[r²SCAN] V3Mo2Pd (P4/mmm), (101) surface, 8.7 Å film: near-Fermi-level density of states (DOS, window half-width ≈ 0.2 eV) = 0.651 states/eV per atom, spin polarization near the Fermi level = 9.76 %, largest on-site spin moment = 2.040 μB
[r²SCAN+SOC] CaIn2Ir4Sn4 (I-42m), (001) facet, 14.5 Å film: near-Fermi-level density of states (DOS, window half-width ≈ 0.2 eV) = 0.434 states/eV per atom
[optB88-vdW] Pt3Rh5 (P4/mmm), (110) facet, 9.6 Å film (remark: doubtful): near-Fermi-level density of states (DOS, window half-width ≈ 0.2 eV) = 1.777 states/eV per atom
[HSE] Pd5Zn (P-62m), (10-10) surface, 8.2 Å film: near-Fermi-level density of states (DOS, window half-width ≈ 0.2 eV) = 0.928 states/eV per atom
[GGA-PBEsol] CoGaMnPt, (110)-oriented film, about 8 Å thick: near-Fermi-level density of states (DOS, window half-width ≈ 0.2 eV) = 0.620 states/eV per atom, spin polarization near the Fermi level = -9.39 %, largest on-site spin moment = 3.732 μB
[GGA-PBEsol] C4Si2TiW (P3m1), (11-20) facet, 7.9 Å film: near-Fermi-level density of states (DOS, window half-width ≈ 0.2 eV) = 0.289 states/eV per atom
[WC] Pd4Pt4Zn (I4/mmm), (110) facet, 5.8 Å film: near-Fermi-level density of states (DOS, window half-width ≈ 0.2 eV) = 1.386 states/eV per atom
[DFT-LDA] C3Hf4 (R-3m): near-Fermi-level density of states (DOS, window half-width ≈ 0.2 eV) = 0.365 states/eV per atom
[r²SCAN] CoFeMnNi (I-4m2), (100) facet, 5.2 Å film: near-Fermi-level density of states (DOS, window half-width ≈ 0.2 eV) = 0.842 states/eV per atom, spin polarization near the Fermi level = -60.31 %, largest on-site spin moment = 3.960 μB
[GGA-PBEsol] Hf2RuGe2 (P4/mbm): near-Fermi-level density of states (DOS, window half-width ≈ 0.2 eV) = 0.311 states/eV per atom, Voigt–Reuss–Hill shear modulus = 82.98 GPa, Young's modulus E in the Hill approximation = 215.3 GPa, elastic stiffness coefficient c11 = 259.5 GPa, elastic stiffness coefficient c12 = 184.3 GPa, elastic stiffness coefficient c13 = 117.2 GPa
[HSE] CCo4Fe2Ge2, (101)-oriented film, about 12 Å thick ({111} on the underlying cubic axes), with Pt for the outermost Co: near-Fermi-level density of states (DOS, window half-width ≈ 0.2 eV) = 0.278 states/eV per atom, spin polarization near the Fermi level = 9.27 %, largest on-site spin moment = 2.757 μB
[MS-B86bl] Ti2CrCN2 (Immm), (010) surface, 8.3 Å film: near-Fermi-level density of states (DOS, window half-width ≈ 0.2 eV) = 0.288 states/eV per atom, spin polarization near the Fermi level = 19.50 %, largest on-site spin moment = 2.793 μB
[HSE] Ca2InPd (P4/mmm), (110) facet, 9.9 Å film: near-Fermi-level density of states (DOS, window half-width ≈ 0.2 eV) = 0.360 states/eV per atom
[GGA-PBEsol] CoNiPt2 (I4/mmm), (100) facet, 9.4 Å film: near-Fermi-level density of states (DOS, window half-width ≈ 0.2 eV) = 1.337 states/eV per atom, spin polarization near the Fermi level = -60.78 %, largest on-site spin moment = 2.038 μB
[HSE] MgSc3Pd2 (P4/mmm), (110) surface, 4.7 Å film: near-Fermi-level density of states (DOS, window half-width ≈ 0.2 eV) = 0.650 states/eV per atom
[HISS] NbNi3, (0001)-oriented film, about 13 Å thick: near-Fermi-level density of states (DOS, window half-width ≈ 0.2 eV) = 0.292 states/eV per atom